Simulation summary

## one Re atom on free-standing monolayer 1T-PtS2 with one S vacancy in the upper face, where it lands from below
r2SCAN+rVV10 results
Bader charge of Re: 0.84 e
Hirshfeld moment on Re: 3.63 μ_B
total magnetic moment: 5 μ_B
nearest-neighbor Re–S distance: 2.34 Å

## interstitially incorporated Re in amorphous WSi2, initially placed in the largest voids and relaxed, averaged over sites
r2SCAN results
remark: a learned potential made the glass
Bader charge of Re at rest: -0.74 e
volume of the Bader basin of Re at its resting site: 18.0 Å3
Re magnetic moment at the energy minimum: 0 μ_B
nearest-neighbor distance of Re in the relaxed structure: 2.40 Å